First-principles data

Calculations on a sheet of MnC2O6 [R-3] (1 layer) with HSE06 yield a largest local magnetic moment (spin contribution) of 2.822 Bohr magnetons.
Calculations on Mg₂CoAs₂O₈ [P1̄, no. 2] with PBEsol+SOC yield a largest local magnetic moment (spin contribution) of 2.549 Bohr magnetons and a max. abs. orbital moment on a single atom of 0.112 Bohr magnetons.
With HSE03, we obtain for iron(II,III) oxide (Fe₃O₄) [Amm2, no. 38] a largest local magnetic moment (spin contribution) of 3.967 Bohr magnetons. In experiments on Fe3O4 (Fd-3m), the ordered moment is 3.7 μB (powder, for Fe, 298 K, B (octahedral) site, room temperature uncertain).
With PBEsol, we obtain for the neutral Br vacancy (VBr) (site 1 of 2) in FrNbOBr₄ [C2, no. 5] (35-site supercell) (remark: doubtful: the result may have an error that comes from the set-up or the analysis) a largest local magnetic moment (spin contribution) of 0.125 Bohr magnetons.
With r2SCAN, we obtain for As incorporated on the Co sublattice (AsCo) in L10 CoPt (site fraction 1/16) a largest local magnetic moment (spin contribution) of 2.208 Bohr magnetons.
Calculations on LaFe₂AlO₆(100) [Imm2, no. 44] (t_film = 11.1 Å) with HSE03 yield a largest local magnetic moment (spin contribution) of 4.095 Bohr magnetons.
Calculations on CoAs₂O₆(101̄1) [P3̄1m, no. 162] (t_film = 12.1 Å) with r2SCAN (remark: not the ground state) yield a largest local magnetic moment (spin contribution) of 2.685 Bohr magnetons.
Calculations on the neutral In vacancy (VIn) in a sheet of InNbO₃ (30-site supercell) with HISS (remark: doubtful: differences from other cells or methods may come from unequal k-meshes, smearings or other settings) yield a largest local magnetic moment (spin contribution) of 0.183 Bohr magnetons.